At the GGA-PBEsol level, a (100) slab of LaFe2Ge2 [I4/mmm] (film thickness 8.2 Å) (remark: doubtful) shows a mean distance to the nearest neighbour of 2.420 Å, a distance between the film's outermost nuclei of 6.768 Å and a shortest distance between two atoms of 2.289 Å. According to GGA-PBEsol, the (010) surface of marcasite-type RuSb2 [Pnnm] (13.3 Å film) has a mean distance to the nearest neighbour of 2.585 Å, a distance between the film's outermost nuclei of 11.99 Å and a shortest distance between two atoms of 2.497 Å. At the GGA-PBEsol level, a (100) slab of VCo3 [I4/mmm] (film thickness 5.2 Å) (remark: doubtful) shows a mean distance to the nearest neighbour of 2.426 Å, a distance between the film's outermost nuclei of 3.540 Å and a shortest distance between two atoms of 2.412 Å. According to DFT-LDA, a (111) slab of antifluorite K2Se (film thickness 4.3 Å) has a mean distance to the nearest neighbour of 3.219 Å, a distance between the film's outermost nuclei of 2.156 Å and a shortest distance between two atoms of 3.219 Å. According to GGA-PBEsol, a (100) slab of TaVN2 [Imm2] (film thickness 8.5 Å) has a mean distance to the nearest neighbour of 2.053 Å, a distance between the film's outermost nuclei of 7.059 Å and a shortest distance between two atoms of 1.954 Å. At the GGA-PBEsol level, a (110) slab of zinc-blende BP [F-43m] (film thickness 6.4 Å) shows a mean distance to the nearest neighbour of 1.908 Å, a distance between the film's outermost nuclei of 5.078 Å and a shortest distance between two atoms of 1.887 Å. According to GGA-PBEsol, the (11-20) surface of NbWMo [P3m1] (9.0 Å film) has a mean distance to the nearest neighbour of 2.665 Å, a distance between the film's outermost nuclei of 6.775 Å and a shortest distance between two atoms of 2.638 Å. At the GGA-PBEsol level, a (11-20) slab of LaGa2 [P6/mmm] (film thickness 10.7 Å) shows a mean distance to the nearest neighbour of 2.764 Å, a distance between the film's outermost nuclei of 8.762 Å and a shortest distance between two atoms of 2.465 Å. At the GGA-PBE level, a (010) slab of Hf3CN2 [Immm] (film thickness 6.9 Å) shows a mean distance to the nearest neighbour of 2.221 Å, a distance between the film's outermost nuclei of 4.687 Å and a shortest distance between two atoms of 2.166 Å. According to GGA-PBEsol, a (100) slab of GaPb2Sn2 [P2/c] (film thickness 6.1 Å) has a mean distance to the nearest neighbour of 2.819 Å, a distance between the film's outermost nuclei of 3.091 Å and a shortest distance between two atoms of 2.762 Å. At the GGA-PBEsol level, the (001) surface of rock-salt SnAs [Fm-3m] (8.6 Å film) shows a mean distance to the nearest neighbour of 2.806 Å, a distance between the film's outermost nuclei of 5.628 Å and a shortest distance between two atoms of 2.798 Å. At the GGA-PBE level, a (001) slab of rock-salt InN [Fm-3m] (film thickness 9.4 Å) shows a mean distance to the nearest neighbour of 2.332 Å, a distance between the film's outermost nuclei of 7.029 Å and a shortest distance between two atoms of 2.331 Å.